## monoclinic CsEuTaS4 (cesium europium tantalum sulfide) in No. 11
r²SCAN+rVV10 results
electrons per atom (filled shells, Cs 5p): 6.0
band centre from the valence band top (filled shells, Cs 5p): -9.37 eV
electrons per atom (filled shells, Eu 5d): 1.4
electrons per atom (filled shells, Eu 4f): 6.9
band centre from the valence band top (filled shells, Eu 4f): -0.10 eV
electrons per atom (filled shells, Ta 5d): 3.6

## triclinic CsVS3 (cesium vanadium sulfide) in No. 2
r²SCAN+rVV10 results
electrons per atom (filled shells, Cs 5p): 6.0
band centre from the valence band top (filled shells, Cs 5p): -8.50 eV
electrons per atom (filled shells, V 3d): 3.7
band centre from the valence band top (filled shells, V 3d): -2.80 eV
electrons per atom (filled shells, S 3p): 4.6
band centre from the valence band top (filled shells, S 3p): -3.11 eV

## triclinic MnGa2Se3S in No. 1
r2SCAN results
electrons per atom (filled shells, Mn 3d): 5.3
band centre from the valence band top (filled shells, Mn 3d): -2.59 eV
electrons per atom (filled shells, Ga 4s): 1.0
band centre from the valence band top (filled shells, Ga 4s): -7.29 eV
electrons per atom (filled shells, Ga 4p): 1.7
electrons per atom (filled shells, Se 4p): 4.6

## orthorhombic C8H7BrN4 in No. 29
r²SCAN+rVV10 results
electrons per atom (filled shells, C 2p): 2.8
band centre from the valence band top (filled shells, C 2p): -4.74 eV
electrons per atom (filled shells, H 1s): 0.7
band centre from the valence band top (filled shells, H 1s): -5.51 eV
electrons per atom (filled shells, N 2p): 3.1
band centre from the valence band top (filled shells, N 2p): -4.34 eV